Formula & Symmetry & Method & Electron effective mass m* [m0] \\
\hline
SrHgCl₆ & P1̄, triclinic & r2SCAN+rVV10 & 8.70 \\
C3H4N4 & P21/c & r2SCAN+rVV10 & 4.80 \\
Sr2NiMoO6 & Fm-3m & r2SCAN+U & 2.70 \\
Mn₃TeO₈ & P1, triclinic & r2SCAN+U & 3.00 \\
Sr2DyMoO6 & P21/c & r2SCAN+U & 1.00 \\
SrBi₆V₄O₂₀ & P1̄, triclinic & r²SCAN & 3.30 \\
Tl₆AtBr₅ & C2/m, monoclinic & r2SCAN+rVV10 & 0.32 \\
BaCdGeSe₄ & Ama2, orthorhombic & r2SCAN+rVV10 & 0.48 \\